DFT results

When BaSrZr₂O₆ in #123 (-1.6% biaxial strain in the (110) plane) is calculated with PBE, the me* is 0.49 m₀.
When iron trigallide in #136 (+2.4% biaxial strain in the (001) plane, other dimensions held) is calculated with r2SCAN, the me* is 1.15 m₀.
When ZrSnSi8C10 in R3m is calculated with GFN1-xTB (tight binding), the me* is 4.25 m₀.
When rubidium trifluorocadmate in #221 (on the lattice of CsCdF3) is calculated with PBE+D4, the me* is 0.43 m₀.
When RbLaSn₂O₆ in #123 is calculated with PBEsol, the me* is 0.20 m₀.
We ran PBEsol on Cd5Se2Te3 in I-4m2 (at 1 GPa) and found that its me* is 0.06 m₀.
We ran r2SCAN on cubic CaZrO3 in Pm-3m and found that its me* is 0.53 m₀.
We ran PBE on yttrium orthoscandate in #156 and found that its me* is 0.99 m₀.
When BaTiO₂S in #6 (-1.6% uniaxial strain along [010]) is calculated with r2SCAN (remark: doubtful), the me* is 1.18 m₀.
We ran PBEsol on MgHgW₂O₈ in #3 (remark: doubtful) and found that its me* is 1.61 m₀.
We ran AM05 on MnZrO3 in R-3 (remark: doubtful) and found that its me* is 2.44 m₀.
We ran rev-vdW-DF2 on a freestanding sheet of InGaSe₂ (+0.75% biaxial strain in its plane) and found that its me* is 0.16 m₀.
When a sheet of Ga4Se3S is calculated with GLLB-SC, the me* is 0.25 m₀.
When PbCd3Se4 in Cm (+2.4% biaxial strain in the (100) plane) is calculated with PW91 (remark: doubtful: the k-points may have missed a band edge, or a crossing of bands), the me* is 0.28 m₀.
We ran PBEsol on Al₄PAsSb₂ in #8 (on the lattice of Ga4PAsSb2) and found that its me* is 0.33 m₀.
We ran PBE on CsKH₆SnO₆ in #146 and found that its me* is 0.44 m₀.
When ScLuO₃ in #11 is calculated with LDA, the me* is 1.14 m₀.
We ran PBEsol+U on titanium orthosilicate in #3 and found that its me* is 1.80 m₀.
When Na3PAs2I2 in Fmm2 is calculated with r²SCAN+rVV10 (remark: doubtful), the me* is 1.39 m₀.
When Cd₃Sn₃SSe₅ in #156 is calculated with PBE+D3, the me* is 0.74 m₀.
We ran mBJ on lead zirconate titanate 50/50 in #123 (at 12 GPa) (remark: doubtful) and found that its me* is 0.97 m₀.
We ran PBE on Zr3Si3N8 in R3 and found that its me* is 0.96 m₀.
When cesium cadmium tribromide in #221 (on the lattice of CsPbBr3) is calculated with PBEsol+D3 (remark: doubtful: the gap is so narrow that the bands may be inverted), the me* is 0.12 m₀.
We ran PBE on HfTi3O8 in Cmmm (+2% uniaxial strain along [100]) (remark: doubtful) and found that its me* is 0.89 m₀.